Computed values

Q: What does r2SCAN meta-GGA give for a single water molecule incorporated molecularly or as two hydroxyl groups in amorphous indium gallium zinc oxide (In:Ga:Zn = 5:1:3) (at a site beside a void where it rests at charge 0 as two hydroxyls, with O bonded to Zn at 2.06 Å, In at 2.23 Å, In at 2.24 Å, and O bonded to Zn at 2.08 Å, In at 2.15 Å, In at 2.51 Å, Fermi level at the conduction band minimum, against water vapour) (remark: a learned potential made the glass; not checked against measurements, and a related check on crystals missed; without dispersion; one site in one model)?
A: The formation energy of the defect in the 0 charge state is -1.04 eV.

Q: What does ωB97X-D3(BJ) give for gaseous AlBr3(py)⁺ (doublet, cation of: tribromo(pyridine)aluminium)?
A: The minimum Al–Br distance between central atom and ligand is 2.203 Å, the maximum centre-to-ligand Al–Br distance is 2.333 Å, the r(Al-N) is 1.916 Å, the smallest ∠(Br–Al–Br) is 76 deg, the widest angle at aluminum between two Al–Br bonds is 122 deg and the minimum Br-Al-N angle is 109 deg.

Q: What does HSE06-D3(BJ)//r2SCAN+rVV10 give for the reaction NH2(g) + H* → NH3(g) (abstraction by a radical) at a surface N adatom on H-covered 2×2 AlN(0001) with adsorbed N adatoms (1.00 nm² surface cell) (remark: not checked against measurements; the surface has already gained unpaired spins)?
A: The precursor-state adsorption energy before reaction (negative = bound) is -1.93 eV.

Q: What does RPBE//rev-vdW-DF2 give for the reaction SiH3CH3* → CH3* + SiH3* on Si-terminated TiSi(210) (axes b < c < a)?
A: The E_TS − E_IS, with the adsorbed reactant as initial state is 1.35 eV and the energy of the activated complex relative to the reactant in the gas phase is 0.97 eV.

Task: estimate the PBEsol ΔSCF on r2SCAN+rVV10 geometries result for a surface O atom (bonded to 3 In, and to Hf of the adsorbate; 0.6 Å below the adsorbate-free surface's top heavy atom) beside the adsorbed product of the step O-H* + Hf(NEtMe)4 → O-Hf(NEtMe)3* + HNEtMe on hydroxylated bixbyite In₂O₃(111) surface with 3.4 bridging OH groups per nm² (surface coverage 0.56 nm⁻²) (remark: its lab check passed, but had no case like this; the product may have lower forms).
Answer: O 1s BE (vs. E_vac of the adsorbate-free surface, one-point calibration to experiment) 534.00 eV and ΔE_B(O 1s) relative to the substrate line -0.06 eV

Task: estimate the r2SCAN meta-GGA result for an O atom (bonded to 1 Ga and 3 Zn; 3.07 Å from the defect) at an O vacancy (charge 0; the missing O was bonded to 2 In and 2 Zn; nearest metals Zn at 1.7 Å, In at 1.9 Å, In at 2.1 Å, Zn at 2.6 Å and Zn at 3.2 Å) in melt-quenched amorphous InGaZnO₄ (quench rate 270 K/ps) (remark: such values missed their lab check; a learned potential made the glass).
Answer: C_Q(¹⁷O) -1.65 MHz and quadrupolar asymmetry parameter η_Q 0.49

Q: What does r2SCAN + one-dimensional multiphonon theory with HSE06 coupling give for interstitial Na in alpha-quartz SiO2 (P3221) (net spin 0 μB at charge +1 and 1 μB at charge 0) (remark: one charge is never the lowest (negative U); one vibration describes it poorly; from an extrapolated curve; other routes probably dominate; such values missed their lab check badly, and real capture can be far faster)?
A: The direct non-radiative multiphonon capture cross-section for electrons at 300 K, defect initially in charge state +1 is 3.1e-24 cm².

Task: estimate the r2SCAN meta-GGA result for the Al-rich antiphase boundary on (1 1 1) with displacement vector 1/2[1 0 0] in fluorite AuAl2 (remark: not checked against measurements).
Answer: areal energy of the APB, μ_Al equal to the energy per atom of elemental Al 0.820 J m-2

Q: What does LAK give for CoIn₅Y (P4/mmm) (after r2SCAN structural relaxation)?
A: The ballistic conductance per unit area across the (001) plane is 0.272 ×10¹⁵ S/m², the ballistic conductance per unit area across the (100) plane is 0.398 ×10¹⁵ S/m², the ballistic conductance per unit area across the (110) plane is 0.431 ×10¹⁵ S/m², the ballistic conductance per unit area across the (101) plane is 0.382 ×10¹⁵ S/m² and the ballistic conductance per unit area across the (111) plane is 0.409 ×10¹⁵ S/m².

Task: estimate the harmonic transition-state theory on r2SCAN+rVV10//rev-vdW-DF2 result for the reaction SiI4* → SiI3* + I* on Si/Ti-terminated C54-TiSi2(131) (axes a < b < c) (remark: the same calculation in rev-vdW-DF2 missed its lab check on barriers; it probably has a faster way to split; no saddle, as the path falls straight to the products; a reactant or product has no intact minimum).
Answer: log10 k_b (s⁻¹ per site, unit coverages) at 300 °C -0.6

Task: estimate the HSE06-D3(BJ)//r2SCAN+rVV10 result for the etch reaction NiCl2(s) + H2O(g) → NiCl(OH)(g) + HCl(g) of bulk NiCl₂ crystal (R-3m) (remark: only r2SCAN+rVV10 has a lab check's verdict).
Answer: total reaction energy per atom removed 3.41 eV

Task: estimate the LAK on r2SCAN geometries result for an O atom (bonded to 2 Ga and 2 Zn; 3.34 Å from the defect) at an O vacancy holding one H (charge -1; as H on metal; the missing O was bonded to 1 Ga and 2 Zn; nearest metals Ga at 1.5 Å, Zn at 1.7 Å, Zn at 1.8 Å, Zn at 2.7 Å and Ga at 3.3 Å) in amorphous In-Ga-Zn oxide (In:Ga:Zn = 1:3:6) (remark: such values missed their lab check; a learned potential made the glass; metals trap two of the electrons, and in HSE06 such forms are almost never as stable as charge +1).
Answer: C_Q(¹⁷O) -3.02 MHz

Q: What does r2SCAN meta-GGA give for an O vacancy holding one H in amorphous In-Zn oxide (In:Zn = 1:5) (remark: a learned potential made the glass; not checked against measurements; in r2SCAN it would probably ionise first at some sites)?
A: The site-to-site standard deviation of the minimum single-hop barrier from metal-bound H to a hydroxyl, q = +1 is 0.22 eV.

Task: estimate the r2SCAN+rVV10 result for the reaction HBr(g) → Br(surface) + 1/2 H2(g) on initially bare Pt(111), after adsorbing 11.2 Br per nm² (0.80 nm² cell) (remark: this method missed its lab check; a rebuilt layer, which a real surface needn't reach; r2SCAN+rVV10's magnetism here may be an artefact).
Answer: mean reaction energy between zero coverage and this coverage -0.68 eV

Q: What does TASK on r2SCAN geometries give for the 4H polytype of SiC (P6₃mc) with nitrogen substituted for 2.78% of its silicon atoms (1.3×10²¹ dopants per cm³) (neutral dopant in a periodic supercell, quasi-cubic site with 4 C neighbors, undoped r2SCAN lattice parameters, C_s site symmetry, without SOC) (remark: not checked against measurements; another form is close in energy, and other methods may prefer it; the valence band edge is ill-defined)?
A: The calculated mean energy of the lowest minority-spin impurity band in the gap (above the valence band edge) is 0.27 eV, the calculated bottom of the lowest minority-spin impurity band in the gap (above the valence band edge) is -0.18 eV, the calculated top of the lowest minority-spin impurity band in the gap (above the valence band edge) is 0.65 eV, the filling fraction of the lowest-lying minority-spin impurity band within the gap is 100 %, the share on N of the lowest minority-spin impurity band in the gap is 17 % and the contribution from atoms neighbouring the N impurity to the lowest-lying minority-spin defect band in the gap is 28 %.

Task: estimate the B3LYP-D4/C-PCM result for the third transition state for H₃PO₄-assisted hydrolysis of the Si–N bond in the silicon nitride cluster model Si(NHSiH₃)F₂-NHSiH₃ in aqueous solution (3 further explicit waters, etchant at 1 mol/L, associative path; at this point: H transfer).
Answer: Si(central)–N(leaving) bond length 1.797 Å and imaginary frequency magnitude 909 cm-1

Q: What does r2SCAN with a full core hole give for the mean spectrum of 32 random O atoms in a-In–Ga–Zn–O with cation ratio In:Ga:Zn = 4:2:3 (without defects, with a broadening of 1 eV, energy calibration based on the measured peak position of ZnO) (remark: such values missed their lab check; a learned potential made the glass)?
A: The X-ray absorption onset E_onset at the O K edge (0.25 Mb criterion) is 531.76 eV, the O K-edge XAS centroid (528–548 eV) is 538.53 eV and the energy of the absorption maximum in the single-peaked O K-edge spectrum is 534.2 eV.

Task: estimate the r2SCAN meta-GGA result for the (Hᵢ–Hᵢ) defect complex in monoclinic gallium sesquioxide (lowest formation energy configuration for each q) (remark: not checked against measurements).
Answer: relaxation volume ΔV_rel of the 0 charge state 7.0 Å³, biaxial strain coefficient of the formation energy, (001) plane, tensile strain positive, charge state q = 0 -130 meV/% and formation energy change per unit tensile strain under [100] uniaxial stress, defect charge 0 -57 meV/%

Task: estimate the optB88-vdW//rev-vdW-DF2 result for the dissociation step *Mo(PF₂)₂(PF₃)₂ → *Mo(PF₂)₂(PF₃) + *PF₃ on the (110) facet of Mo (remark: this method puts whole depositions too far uphill; a ligand is bound by another atom than usual).
Answer: energy of reaction with all species adsorbed separately -0.41 eV

Task: estimate the r2SCAN meta-GGA result for F on As's site in zinc-blende GaAs (F-43m) (charge 0, atom: Ga with 1 F at 2.02 Å and 3 As at 2.41 to 2.49 Å, 2.0 Å from the defect).
Answer: ground-state partial charge on gallium from Bader analysis 0.87 e and defect-induced change in the Bader charge on gallium 0.20 e

Task: estimate the DFT-LDA result for polar o-ZrO₂ with 3.12% of the cations replaced by Ca and 1.56% of the O sites left vacant as compensation (biaxially strained (+1%) (001) film, one Zr₃₁CaO₆₃ special quasi-random supercell, monodomain state, direction 1 the long axis and direction 3 the polar axis, with P measured from fluorite) (remark: not checked against measurements).
Answer: stiffness tensor element c11 351 GPa, stiffness tensor element c22 372 GPa, stiffness tensor element c33 353 GPa, stiffness tensor element c23 123 GPa, stiffness tensor element c13 116 GPa and stiffness tensor element c12 137 GPa

Q: What does PBE0-D3(BJ) on r2SCAN+rVV10 geometries give for the reaction Al-O + H2O → Al-OH + H-O of one molecule with one Al-O bond in amorphous Al2O3 (at one 1.83 Å bond picked for a low transition state and for a low product, with the attacked Al bonded to 5 O, and the leaving O to 3 Al at angles of 118° and 148° to the bond) (remark: not checked against measurements; a learned potential made the glass; other bonds change too; the search is unsure in glasses with a metal; includes a lasting rearrangement of the glass)?
A: The energy of the molecular precursor state relative to the gas-phase molecule plus the empty glass is -0.98 eV.

Q: What does r2SCAN-D4/SMD//B3LYP-D4 give for the aqueous cleavage of the Si-O bond of Si(OSi(OH)3)(OH)2-OSi(OH)3 (a cluster model of SiO2) by acid hydrolysis with H3O⁺ (3 additional explicit H₂O, etchant at 1 mol L⁻¹, associative reaction path) (remark: this method missed its lab check; the change with temperature is unreliable; probably too high, as the hydronium must stay beside the bond)?
A: The per-bond log10 TST rate (rate in s⁻¹) for 1 M etchant at T = 80 °C is 0.0 and the per-bond log10 TST rate (rate in s⁻¹) for 1 M etchant at T = 160 °C is 0.3.

Task: estimate the DFT (PBEsol) result for the solute element Au at the (111)-oriented free surface of nickel (Fm3̄m) (Au adatom attached to the close-packed B-type step (triangular microfacet) of unreconstructed vicinal (332), terrace width 11.3 Å, one Au per 7.3 Å of step).
Answer: Au site moment, m(Au) 0.0 μ_B

Q: What does ωB97M-V//r2SCAN+rVV10 give for AlCl₃ on the rutile SnO₂ (110) surface, bare (molecular adsorption, coverage 0.78 nm⁻²) (remark: not checked against measurements; partly dissociated, with a bond stretched by over 18%; depends on the slab's thickness; counts from the monomer, though the vapour can be largely dimers)?
A: The E_ad (negative values indicate attraction to the surface) is -3.63 eV.

Task: estimate the ωB97M-V/C-PCM//B3LYP-D4 result for the reaction in which H₃PO₄ in water splits the Si–N bond of SiH-NH at one vertex of a Si₄(NH)₆ cage mimicking silicon nitride (all other vertices bearing H) (microsolvated by 3 additional H2O, c(etchant) = 1 mol/L, direct path without an adduct) (remark: this method missed its lab check).
Answer: relative Gibbs energy of the pre-reactive complex (25 °C, separated reactants as zero) 3.7 kJ/mol, Gibbs free energy of the transition state (Si–O formation, Si–N cleavage, 3 H transfers) relative to the separated reactants at 25 °C 20.6 kJ/mol and G(product complex) − G(separated reactants) at 25 °C -107.5 kJ/mol

Q: What does PBE0-D3(BJ)//ωB97X-D3(BJ) give for the gas-phase dissociative electron attachment e⁻ + Si(NH2)(OMe)3 → Si(OMe)3 + NH2⁻ (remark: not checked against measurements)?
A: The E_th (thermochemical, 0 K) is 4.19 eV.

Q: What does r2SCAN+rVV10 give for a slab model of the orthorhombic Pca21 Hf₀.₅Zr₀.₅O₂ (001) surface (free-standing, 6 cation layers) (polar axis c, Hf and Zr in alternate planes, 1×2 cell, with 2 × (OH⁻ added on the positive face and H⁺ added on the negative face), doped with 1 Si for Hf per 53 Å² cell, dopants in the middle layers) (remark: not checked against measurements; the doped film is only metastable)?
A: The solution energy with α-cristobalite consumed and monoclinic HfO₂ released is 1.292 eV per Si.

Q: What does rev-vdW-DF2 give for the band of the rock of CH3 bonded to Si (mixed with the antisymmetric Si-C stretch of CH3 bonded to Si; the 2nd highest in wavenumber of 3 such; 2 modes per cell) at the reacting site after the step O-H* + SiMe3(NMe2) → O-SiMe3* + HNMe2 on OH-terminated monoclinic ZrO₂(1̄11) (4.5 bridging OH nm⁻²) (cell area 1.3 nm²) (remark: not checked against measurements; the product may have lower forms)?
A: The infrared intensity I_⊥ (per cell, field perpendicular to the surface plane) is 0.0 km/mol.

Q: What does DFT (PBEsol) give for diffusion of silicon-site phosphorus via silicon vacancies in orthorhombic nickel monosilicide (Pnma) (path: the lowest for long-range travel) (remark: a rival form or path lies close; not checked against measurements)?
A: The lowest principal value of the migration dipole tensor, P_saddle − ⟨P_ground⟩ with the ground state averaged over its orientations (positive when it dilates the lattice) is 1.6 eV, the second-largest eigenvalue of the migration dipole tensor P_sad − ⟨P_gs⟩, ground state averaged over its orientations, positive sign for dilation is 6.8 eV and the maximum eigenvalue of the elastic dipole difference P_saddle − ⟨P_gs⟩, with ⟨ ⟩ the average over orientations (positive = expansive) is 9.2 eV.

Q: What does PBE0-D3(BJ)//ωB97X-D3(BJ) give for the gas-phase dissociative ionization e⁻ + AcOMe → CH3OC(O)CH2⁺ (rearranged) + H + 2 e⁻ (parent molecule: methyl acetate)?
A: The E_th (thermochemical, 0 K) is 12.49 eV.

Task: estimate the B2GP-PLYP-D3(BJ)//ωB97X-D3(BJ) result for the dissociative (e,2e) reaction of gas-phase FeH₂(CO)₂ leading to neutral FeH(CO)₂ and the H⁺ ion (remark: not checked against measurements; a ground state's spin is unsure; spin-contaminated).
Answer: E_th (thermochemical, 0 K) 16.30 eV